Computed values

1. polar orthorhombic (Pca21) ZrO2 with Gd on 6.25% of the cation sites, Ge on 3.12% of the cation sites and compensating vacancies on 1.56% of the O sites, stress-free, one quasi-random Zr29Gd2GeO63 cell, single domain, axis 1 the long one and 3 along the polarization as counted from fluorite: DFT (PBEsol) (remark: not checked against measurements) piezoelectric coefficient e31 -0.82 C/m2, piezoelectric coefficient e32 -1.50 C/m2, piezoelectric coefficient e15 0.06 C/m2, piezoelectric coefficient e24 0.83 C/m2
2. the reaction CNC(CH2)NC* → CH2CNC* + CN* on Co(0001): harmonic transition-state theory on rev-vdW-DF2 (remark: this method missed its lab check on barriers) decadic logarithm of the forward rate coefficient in s⁻¹ at 200 °C 0.7, decadic logarithm of the forward rate coefficient in s⁻¹ at 300 °C 2.7, decadic logarithm of the forward rate coefficient in s⁻¹ at 400 °C 4.1, log10 of the reverse rate coefficient in s⁻¹ per surface site at 300 °C, for unit coverages of the reacting species 4.7
3. gas-phase reaction Zr(NMe2)4(CO) → Zr(NMe2)4 + CO: PBE0-D3(BJ) Zr-C bond length to the leaving ligand in the reactant 2.590 Å, total Wiberg-Mayer bond order to the leaving ligand 0.25, relaxed force constant of the bond that breaks 26 N/m, Σq_Bader over the atoms of the leaving ligand, reactant state -0.08 e, bond snapping energy (electronic, unrelaxed fragments) 37 kJ/mol
4. gas-phase dissociative ionization e⁻ + BMeBr → BMe⁺ + Br + 2 e⁻: CCSD(T)//ωB97X-D3(BJ) (remark: not checked against measurements) Eth (thermochemical, 0 K) 12.01 eV
5. clean Ru(0001) surface, reaction Ru(chd)(CO)3 → Ru(chd)(CO)2* + CO* (Ru(chd)(CO)3 = tricarbonyl(1,3-cyclohexadiene)ruthenium) at a full inhibitor layer of 3-hexyne (bound by hexyne → C6H9* + ½ H2; 3.2 per nm²), less one molecule per cell,, 1.57 nm² cell, gas at 10 Pa: transition-state theory on r2SCAN+rVV10 (remark: not checked against measurements; from a constrained structure, not a true saddle; other bonds change too; the inhibitors move aside, over an unknown barrier; the rate leaves out the wait in a deeper state, so may be far too fast; the top may be a constrained point on the way into the layer; with estimated vibrations) log10(net TOF / s⁻¹) at 150 °C, without competing reactions -1.3, log10(net TOF / s⁻¹) at 250 °C, without competing reactions -1.8, log10(net TOF / s⁻¹) at 350 °C, without competing reactions -2.0
6. clean Pt(111) surface, acetylacetone (enol) adsorbed, 1.07 nm² cell, gas at 10 Pa: transition-state theory on rev-vdW-DF2//r2SCAN+rVV10 (remark: this method missed its lab check on desorption; its electronic state is in doubt) log₁₀ of the equilibrium fractional surface coverage of the undissociated molecule at 250 °C, reactions excluded -4.9
7. gas-phase dissociative electron attachment e⁻ + AuMe(C2H4) → AuMe⁻ + C2H4: CCSD(T)//ωB97X-D3(BJ) (remark: not checked against measurements) Eth (thermochemical, 0 K) 0.54 eV
8. L12 scandium trialuminide, Ru_Sc: DFT (PBEsol) (remark: not checked against measurements) ΔEf at a hydrostatic volume change ΔV/V0 = -1.5% -57 meV, ΔEf at a hydrostatic volume change ΔV/V0 = +1.5% 52 meV, formation energy shift under -2% in-plane biaxial strain on (001), energetically preferred orientation -215 meV, formation energy shift under +2% in-plane biaxial strain on (001), energetically preferred orientation 22 meV, strain-induced shift in formation energy for the lowest-energy defect orientation, uniaxial stress along [100], -1% strain -43 meV, strain-induced shift in formation energy for the lowest-energy defect orientation, uniaxial stress along [100], +1% strain -14 meV
9. gas-phase dissociative electron attachment e⁻ + InMe3(thf) → InMe3⁻ + THF, thf: tetrahydrofuran: PBE0-D3(BJ)//ωB97X-D3(BJ) (remark: not checked against measurements) Eth (thermochemical, 0 K) 0.29 eV
10. iridium (Fm-3m, cubic), H_i, another low site, H next to 4 Ir, 1.67 Å from the nearest ideal Ir site: r2SCAN+rVV10 on rescaled r2SCAN geometries (remark: not checked against measurements) energy relative to the most stable r2SCAN site (H with 6 Ir neighbors) excluding zero-point energy 0.20 eV
11. H solute atom at the [1-10]-axis Σ3 symmetric tilt CSL boundary on the (112) plane of bcc Mo, most stable site, one solute atom per 0.73 nm²: DFT (r2SCAN) r_min(H–Mo) measured from the solute 1.96 Å, net atomic charge of the H solute (Bader) -0.49 e, volume of the Voronoi polyhedron around the H solute 8.9 Å³
12. bixbyite indium sesquioxide, Sn_In–Vac_In pair, charge -1, spin 1/2, on the In site with 6 O at a mean 2.18 Å and the In site with 6 O at a mean 2.19 Å, about C1 symmetry, nucleus: O with 3 In at 2.10 to 2.13 Å, 3.04 Å from the atom with the most spin: DD-PBE0 on HSE06 geometries (remark: this charge is never the stable one) isotropic ¹⁷O hyperfine constant A_iso -9.67 MHz, A_dip(¹⁷O) (A∥ = A_iso + 2A_dip) -7.12 MHz, quadrupolar coupling constant χ of oxygen-17 3.01 MHz, local spin population from Voronoi analysis 0.041 electrons
13. gas-phase dissociative electron attachment e⁻ + Al(iPr)3 → Al(iPr)2 + iPr⁻: PBE0-D3(BJ)//ωB97X-D3(BJ) (remark: not checked against measurements) Eth (thermochemical, 0 K) 3.23 eV
14. non-crystalline InGaZnO4 formed by cooling at 3 kelvin per picosecond, O atom (bonded to 2 In and 1 Ga; 3.50 Å from the defect) at an O vacancy (charge +2; the missing O was bonded to 3 In; nearest metals In at 2.3 Å, In at 2.6 Å, In at 2.7 Å, Ga at 2.8 Å and Ga at 3.1 Å): LAK on r2SCAN geometries (remark: such values missed their lab check; a learned potential made the glass) ¹⁷O quadrupole coupling constant (C_Q) 4.51 MHz
15. strontium-substituted ZrO2 in the ferroelectric o-phase (Pca21) with a cation doping level of 6.25%, a compensating vacancy concentration of 3.12% of O sites and sequential dopant filling of adjacent (001) cation layers, stress-free, Zr30Sr2O62 cell, lowest unconstrained path found for polarization reversal in 32 formula units: r2SCAN+rVV10 transition-state cell volume normalized per cation site 34.17 Å³, calculated energy band gap (at the transition state) 4.11 eV
16. cyclo[C(CH2CH3)CH2CH2CH2CH]* → cyclo[C(CH2CH3)CH2CH2CHCH]* + H* on Al/Ni-terminated NiAl(110): harmonic transition-state theory on optB88-vdW//rev-vdW-DF2 (remark: the same calculation in rev-vdW-DF2 missed its lab check on barriers) decadic logarithm of the forward rate coefficient in s⁻¹ at 200 °C 1.1, decadic logarithm of the forward rate coefficient in s⁻¹ at 300 °C 3.2, decadic logarithm of the forward rate coefficient in s⁻¹ at 400 °C 4.7, log10 of the reverse rate coefficient in s⁻¹ per surface site at 300 °C, for unit coverages of the reacting species 7.8, log10 of the reaction probability per gas-surface collision at 300 °C -6.8